Computed values

Crystal  Space group  Case  Theory  Remark  Result
InLiO6Pb2  R3  neutral Pb vacancy defect (site 2 of 2), 30-atom cell, from the pure elements  GGA-PBEsol  -  E_f 8.97 eV
AsCu3Te4  Pmn21  -  BEEF-vdW  -  N(E) within ~0.4 eV of EF 0.443 states/eV per atom
Cu3GaSr4  Pmm2  -  vdW-DF2  -  N(E) within ~0.4 eV of EF 0.657 states/eV per atom
Ba2HfSe4  I4/mmm  -  GGA-PBEsol  -  theoretical band gap Eg 0.37 eV
Y5Sc3As7P  R3m  -  DFT-LDA  doubtful: it includes the strain energy of another functional's geometry  formation enthalpy -1.57 eV atom⁻¹
Ge2N8Si3Zr  Cc  neutral Ge interstitial, 28-atom cell, from the pure elements  PET-OMAD-S+D3(BJ) (machine-learned potential)  -  E_f 2.39 eV
Au2CaIn  P63/mmc  (10-10) face, 8.1 Å film  optB88-vdW  doubtful: it includes the strain energy of another functional's geometry  specific surface energy 1.07 J/m2
Ag2CdSeSiTe3  Cm  (010) face, 4.4 Å film  HSE06 hybrid DFT  -  VBM depth below vacuum 5.67 eV
Ba3Hf2O9Y  P-3m1  -  MVS  -  N(E) within ~0.4 eV of EF 0.640 states/eV per atom
ordered Zr0.5Ti0.5N  P4mm  -  BLYP  -  N(E) within ~0.4 eV of EF 0.410 states/eV per atom
Al4CuRu3  P4/mmm  neutral O in an interstitial position, 32-atom cell, from the pure elements  GGA-PBEsol  -  E_f -0.92 eV
Zr2ZnAl  Amm2  (010) surface, 8.4 Å film  BEEF-vdW  -  work function Φ 3.54 eV